Calculated properties

| crystal | space group | system | functional | remark | result |
|---|---|---|---|---|---|
| cubic indium | I-43d | -3% biaxial strain in the (001) plane | DFT (r2SCAN) | doubtful | energy relative to the unstrained cell 6.662 meV/atom |
| CoCuAl2 | R3m | +3% biaxial strain in the (10-10) plane | MACE-MPA-0 (machine-learned potential) | - | energy relative to the unstrained cell 12.05 meV/atom; mean in-plane stress, positive in tension 4.518 GPa |
| YScInN3 | Imm2 | +5.4% shear strain between [001] and [100] | PET-OMat-S (machine-learned potential) | - | energy relative to the unstrained cell 6.903 meV/atom; shear stress 2.964 GPa |
| Ga4Al4N7P | Cm | +1.2% biaxial strain in the (010) plane | DFT (PBEsol) | - | energy relative to the unstrained cell 3.576 meV/atom; mean in-plane stress, positive in tension 4.068 GPa |
| tetragonal Hf2TiSiO8 | I-4m2 | +3.6% shear strain between [110] and [001] | DFT (PBEsol) | - | energy relative to the unstrained cell 2.719 meV/atom; shear stress 2.131 GPa |
| trigonal NbMoN2 | P-3m1 | -2% biaxial strain in the (0001) plane | PET-MAD-S 1.6 (machine-learned potential) | - | energy relative to the unstrained cell 13.97 meV/atom; mean in-plane stress, positive in tension -11.29 GPa |
| trigonal selenium | - | -0.8% biaxial strain in the (10-10) plane | PBE+D3(BJ) | - | energy relative to the unstrained cell 0.855 meV/atom; mean in-plane stress, positive in tension -0.544 GPa |
| orthorhombic PtNi5 | Cmmm | +1% uniaxial strain along [001] | MEAM (force field) | - | energy relative to the unstrained cell 0.451 meV/atom; uniaxial stress, positive in tension 1.239 GPa |
| trigonal WMoSTe3 | P3m1 | -2% biaxial strain in the (0001) plane | rev-vdW-DF2 | - | energy relative to the unstrained cell 11.10 meV/atom; mean in-plane stress, positive in tension -3.872 GPa |
| monoclinic Pb4SSe2Te | Cm | -0.75% biaxial strain in the (100) plane | MACE-MPA-0 (machine-learned potential) | - | energy relative to the unstrained cell 0.618 meV/atom; mean in-plane stress, positive in tension -0.430 GPa |
| orthorhombic WMo2 | Fmmm | +3% uniaxial strain along [001] | EAM (force field) | - | energy relative to the unstrained cell 14.94 meV/atom; uniaxial stress, positive in tension 10.17 GPa |
| gamma-Zn3P2O8 | - | +4.5% shear strain between [001] and [010] | PET-OMat-S (machine-learned potential) | - | energy relative to the unstrained cell 2.369 meV/atom; shear stress 1.274 GPa |